Within PBEsol, CaMgTe2Se8 (I-4, no. 82) (under an applied pressure of 4 GPa) is found to have an a-axis lattice constant of 6.197 Å, a c of 15.01 Å, a calculated density of 5.482 g/cm³ and a mean NN distance of 2.658 Å.
ScZnAlO4 (R3m, no. 160) was studied in LDA, where its a-axis lattice constant equals 3.189 Å, its c equals 25.04 Å, its calculated density equals 4.549 g/cm³, its mean NN distance equals 1.908 Å, its shortest center-to-vertex distance in the Zn coordination polyhedron equals 1.925 Å and its maximum first-shell bond length around zinc equals 1.958 Å.